Calculated properties

[PET-MAD-S 1.6 (machine-learned potential)] Ca2PdNiZn (Imm2), at 10 GPa: lowest Γ-point phonon frequency excluding acoustic modes (imaginary reported as negative) = 113.7 cm-1
[r²SCAN+D3(BJ)] montroydite (HgO), +1.12% shear strain between [100] and [001]: lowest Γ-point phonon frequency excluding acoustic modes (imaginary reported as negative) = 36.27 cm-1
[hybrid DFT (HSE06)] Ta2O5 (Cmmm, No. 65), at 9 GPa: lowest Γ-point phonon frequency excluding acoustic modes (imaginary reported as negative) = -43.33 cm-1
[hybrid DFT (HSE06)] Sn4NiPd (R-3m, No. 166): lowest Γ-point phonon frequency excluding acoustic modes (imaginary reported as negative) = 62.90 cm-1
[DFT (r2SCAN)] AgRbS (P6_3/mmc, No. 194): lowest Γ-point phonon frequency excluding acoustic modes (imaginary reported as negative) = 50.25 cm-1
[PET-MAD-S 1.6 (machine-learned potential)] Ga2In2Ba (I4/mmm, No. 139): lowest Γ-point phonon frequency excluding acoustic modes (imaginary reported as negative) = 61.18 cm-1
[PET-OMAD-S (machine-learned potential)] InScSe3 (P2_1/m, No. 11): lowest Γ-point phonon frequency excluding acoustic modes (imaginary reported as negative) = 31.70 cm-1
[DFT (PBEsol)] AlCsS2 (C2/c, No. 15), +2.4% uniaxial strain along [010]: lowest Γ-point phonon frequency excluding acoustic modes (imaginary reported as negative) = 36.60 cm-1, mean clamped-ion dielectric constant = 3.583, mean long-wavelength refractive index = 1.893
[DFT (r2SCAN)] MgSeO4 (Cmcm, No. 63): lowest Γ-point phonon frequency excluding acoustic modes (imaginary reported as negative) = 120.5 cm-1, directionally averaged lattice thermal conductivity κ_L at 300 K = 8.469 W/mK, mean phonon thermal conductivity κ_ph at 300 K, excluding phonon-isotope scattering = 8.595 W/mK
[DFT (r2SCAN)] MgTe (F-43m, No. 216), -1% uniaxial strain along [001]: lowest Γ-point phonon frequency excluding acoustic modes (imaginary reported as negative) = 237.5 cm-1, mean clamped-ion dielectric constant = 4.958, mean long-wavelength refractive index = 2.227, birefringence (n_e − n_o) = -0.005
[DFT (PBEsol)] SnIrTe (P2_1/c, No. 14): lowest Γ-point phonon frequency excluding acoustic modes (imaginary reported as negative) = 68.16 cm-1
[DFT (r2SCAN)] GaHf2C (R-3m, No. 166), +0.75% uniaxial strain along [11-20]: lowest Γ-point phonon frequency excluding acoustic modes (imaginary reported as negative) = 117.9 cm-1